rutile MgF2 (P42/mnm), -3.6% biaxial strain in the (001) plane by GGA-PBEsol => static ε$_r$ 5 [measured: unstrained MgF2 (P42/mnm): static permittivity = 5.1 (ceramic, hot-pressed)]
Cu$_6$TaNbTe$_8$ (P-42m), biaxially strained by -1.6% in the (110) plane by GGA-PBEsol => a-axis length 5.843 angstrom, c-axis lattice parameter 11.53 angstrom, ρ$_{calc}$ 7.072 g cm⁻³, average nearest-neighbor distance 2.571 angstrom, shortest Nb nearest-neighbour distance 2.643 angstrom, maximum first-shell bond length around niobium 2.922 angstrom
Ga$_3$SbAs$_2$ (P3m1) by GGA-PBE => bulk modulus K 53 GPa
Mn$_4$CoVO$_8$ (P-1) by r²SCAN => maximum local spin moment 4.460 μ_B